r2SCAN run on V5Al [Cmmm] finished: V 3d projected DOS at the Fermi level (states/eV per V atom) = 0.86, Al 3p projected DOS at the Fermi level (states/eV per Al atom) = 0.10
r2SCAN run on AmCs2F8 [#139] finished: density-of-states mass of conduction electrons = 7.3 m_e, Nc at 300 K = 4.9e+20 cm^-3, splitting between the lowest CB and the next like-spin CB = 0.00 eV, E_CBM(opposite spin) − E_CBM = 1.45 eV, density-of-states mass md* for holes = 21 m_e, VB effective density of states at 300 K = 2.4e+21 cm^-3